r2SCAN+rVV10 run on Tl2SrSe2 [R-3m, no. 166] finished: average volume per atom = 31 Å³/atom
DFT (r2SCAN) run on BaCuAs2 [Fmm2, no. 42] finished: average volume per atom = 24 Å³/atom
DFT (r2SCAN) run on Pd3Cu2Si [Cmmm, no. 65] finished: average volume per atom = 13 Å³/atom
DFT (r2SCAN) run on EuMgSi2O6 [C2/c] finished: average volume per atom = 12 Å³/atom
r2SCAN+rVV10 run on Rb3Y2PaTe6 [C2/m, no. 12] finished: average volume per atom = 37 Å³/atom
r2SCAN+rVV10 run on C12H6N4O2S2 [P21/c, no. 14] finished: average volume per atom = 11 Å³/atom
DFT (r2SCAN) run on LiAgS4O14 [P-1, no. 2] finished: average volume per atom = 14 Å³/atom
r2SCAN+rVV10 run on PSeCl [C2/m, no. 12] finished: average volume per atom = 26 Å³/atom